Simulation summary

HgGa2SiP4 [I-4], (103) surface | r²SCAN | surface energy 0.80 J m⁻²